Calculated properties

Formula & Symmetry & Theory & Remark & E_form [eV per atom] \\
\hline
KTlIn2Cl4 & P2/m & HSE06 hybrid DFT & doubtful: it includes the strain energy of another functional's geometry & -1.2 \\